Calculated properties

Within HSE06 on r2SCAN geometries, an O atom (neighbours In at 2.09 Å (which has 5 O), In at 2.12 Å (5 O), Ga at 2.16 Å (5 O), In at 2.21 Å (5 O); 2.86 Å from the defect) at interstitial H (charge -1; as H on metal; nearest metals In at 2.0 Å, In at 2.0 Å, Ga at 3.0 Å, Ga at 3.2 Å and In at 3.5 Å) in non-crystalline In-Ga oxide of metal composition In:Ga = 2:1 (remark: such values missed their lab check; a learned potential made the glass; usually not the lowest form at this charge; includes a lasting rearrangement of the glass) is found to have a quadrupole coupling C_Q of ¹⁷O of 2.16 MHz and a field-gradient asymmetry η of 0.18.
An O atom (bonded to 1 In and 2 Ga; 3.79 Å from the defect) at an O vacancy (charge 0; the missing O was bonded to 1 In and 2 Ga; nearest metals In at 1.4 Å, Ga at 1.5 Å, Ga at 2.5 Å, In at 3.4 Å and Ga at 3.6 Å) in non-crystalline In-Ga oxide of metal composition In:Ga = 1:5 was studied in HSE06 on r2SCAN geometries (remark: such values missed their lab check; a learned potential made the glass), where its quadrupole coupling C_Q of ¹⁷O equals 5.17 MHz.
An O atom (bonded to 2 In and 2 Zn at 1.92 to 2.15 Å) in amorphous 2:3:1 indium-gallium-zinc oxide (pristine, quenched model 8) was studied in r2SCAN meta-GGA (remark: such values missed their lab check; a learned potential made the glass), where its quadrupole coupling C_Q of ¹⁷O equals -2.27 MHz and its field-gradient asymmetry η equals 0.56.
An O atom (bonded to 2 In and 1 Ga; 3.29 Å from the defect) at an O vacancy (charge 0; the missing O was bonded to 2 In and 1 Ga; nearest metals Ga at 1.6 Å, In at 1.7 Å, In at 2.7 Å, In at 2.9 Å and Ga at 3.4 Å) in non-crystalline In-Ga oxide of metal composition In:Ga = 1:2 was studied in r2SCAN meta-GGA (remark: such values missed their lab check; a learned potential made the glass), where its quadrupole coupling C_Q of ¹⁷O equals 5.78 MHz and its field-gradient asymmetry η equals 0.62.
An O atom (bonded to 1 Ga and 2 Zn; 1.79 Å from the defect) at an O vacancy holding two H (charge +2; as one H on metal and a hydroxyl; the missing O was bonded to 2 Ga and 2 Zn; nearest metals Ga at 1.9 Å, Zn at 1.9 Å, Ga at 2.4 Å, Zn at 2.5 Å and Zn at 3.3 Å) in amorphous Ga-Zn oxide (Ga:Zn = 2:1) was studied in HSE06 on r2SCAN geometries (remark: such values missed their lab check; a learned potential made the glass), where its quadrupole coupling C_Q of ¹⁷O equals 4.10 MHz.
An O atom (bonded to 3 In; 3.55 Å from the defect) at interstitial H (charge -1; as H on metal; nearest metals In at 1.8 Å, In at 1.8 Å, In at 3.2 Å, In at 3.5 Å and In at 3.6 Å) in non-crystalline In-Zn oxide of metal composition In:Zn = 2:1 was studied in r2SCAN meta-GGA (remark: such values missed their lab check; a learned potential made the glass; usually not the lowest form at this charge; includes a lasting rearrangement of the glass), where its quadrupole coupling C_Q of ¹⁷O equals 5.93 MHz and its field-gradient asymmetry η equals 0.42.
An O atom (bonded to 4 Zn; 3.10 Å from the defect) at an O vacancy holding one H (charge +1; as H on metal; the missing O was bonded to 4 Zn; nearest metals Zn at 1.7 Å, Zn at 1.9 Å, Zn at 2.1 Å, Zn at 2.4 Å and Zn at 3.4 Å) in amorphous Ga-Zn oxide (Ga:Zn = 1:2) was studied in HSE06 on r2SCAN geometries (remark: such values missed their lab check; a learned potential made the glass; the sign means little, as η is near 1), where its quadrupole coupling C_Q of ¹⁷O equals 2.25 MHz.
Within LAK on r2SCAN geometries, an O atom (bonded to 2 Ga and 1 Zn; 2.60 Å from the defect) at an O vacancy (charge +2; the missing O was bonded to 2 Ga and 1 Zn; nearest metals Zn at 2.1 Å, Ga at 2.4 Å, Ga at 2.6 Å, Ga at 2.9 Å and Ga at 3.2 Å) in amorphous Ga-Zn oxide (Ga:Zn = 5:1) (remark: such values missed their lab check; a learned potential made the glass) is found to have a quadrupole coupling C_Q of ¹⁷O of 4.61 MHz.
An O atom (bonded to 1 Ga and 2 Zn; 3.90 Å from the defect) at interstitial H (charge +1; as a hydroxyl; nearest metals Ga at 2.4 Å, Ga at 2.4 Å, Zn at 2.5 Å, Zn at 2.6 Å and Zn at 2.9 Å) in non-crystalline Ga-Zn oxide of metal composition Ga:Zn = 1:1 was studied in HSE06 on r2SCAN geometries (remark: such values missed their lab check; a learned potential made the glass; the sign means little, as η is near 1), where its quadrupole coupling C_Q of ¹⁷O equals 4.75 MHz.
Within r2SCAN meta-GGA, an O atom (bonded to 3 Ga; 2.36 Å from the defect) at an O vacancy holding two H (charge +2; as one H on metal and a hydroxyl; the missing O was bonded to 3 Ga and 1 Zn; nearest metals Ga at 1.8 Å, Ga at 2.0 Å, Ga at 2.4 Å, Zn at 2.7 Å and Ga at 3.5 Å) in amorphous 1:4:1 indium-gallium-zinc oxide (remark: such values missed their lab check; a learned potential made the glass) is found to have a quadrupole coupling C_Q of ¹⁷O of 6.32 MHz and a field-gradient asymmetry η of 0.51.